PtFeSi4 in R-3m, neutral Si vacancy defect (3-fold site), 24-atom supercell, elemental reference states
functional: PET-MAD-S 1.6 (machine-learned potential)
ΔEf: 1.99 eV

Al6NbTi in C2/m, neutral Nb antisite on the Al site (next to 8 Al, 3 Nb and 1 Ti), 24-atom supercell, elemental reference states
functional: DFT-LDA
ΔEf: 1.72 eV

lithium orthotitanate in Cmcm, neutral O vacancy defect (site 2 of 2), 36-atom supercell, elemental reference states
functional: DFT (PBE)
ΔEf: 6.24 eV

ZnMg5O6 in Cmmm, neutral Zn antisite on the Mg site (site 2 of 3), 24-atom supercell, elemental reference states
functional: SevenNet-l3i5 (machine-learned potential)
ΔEf: 2.79 eV

GaB6As in C2, neutral interstitial O atom, 32-atom supercell, elemental reference states
functional: r2SCAN meta-GGA
ΔEf: -1.34 eV

Ti3ZrSi3Ge in Pm, neutral Ti vacancy defect (site 1 of 3), 32-atom supercell, elemental reference states
functional: DFT (PBEsol)
ΔEf: 3.33 eV

6H-silicon carbide, neutral Si antisite on the C site (site 1 of 3), 48-atom supercell, C-rich conditions
functional: PET-OMAD-S (machine-learned potential)
ΔEf: 4.86 eV

SnSi5C6 in C2, neutral Si antisite on the C site (site 3 of 3), 36-atom supercell, elemental reference states
functional: r2SCAN meta-GGA
ΔEf: 3.47 eV